Within PBEsol+DMFT, Co$_2$La$_2$GeSi [P4mm, #99] is found to have a largest lasting moment of a d shell in the paramagnet of 0.399 μB, a largest instantaneous moment of a d shell of 1.456 μB and a mass enhancement of the quasiparticles of 1.707.